Simulation summary

Q: What does r2SCAN+rVV10 give for the (11-23) surface plane of ZnAl4As4Se (R3m) (remark: may be polar)?
A: The surface formation energy is 1.03 J m-2.

Q: What does r²SCAN give for the (100) surface plane of Sc2Ir5ZnB2 (P4/mbm)?
A: The surface formation energy is 2.56 J m-2.

Task: estimate the r²SCAN result for the (100) surface plane of LuAlO3 (Pnma).
Answer: surface formation energy 1.75 J m-2

Task: estimate the r²SCAN result for the (11-1) surface plane of Sr2YSbO6 (P21/c).
Answer: surface formation energy 1.24 J m-2